[r²SCAN] NbW2AgAl5 (C2), (100) plane strained biaxially by -0.5%: volume = 16 Å³/atom
[GGA-PBEsol] cinnabar CdTe (P3121): lattice constant a = 4.508 Å, lattice constant c = 10.24 Å, density = 6.632 g/cm³, mean distance to the nearest neighbour = 2.825 Å, shortest distance from Cd to its first shell of neighbours = 2.825 Å, longest distance from Cd to its first shell of neighbours = 2.830 Å [experimental value: CdTe (cubic, F-43m): density 5.85 g/cm³]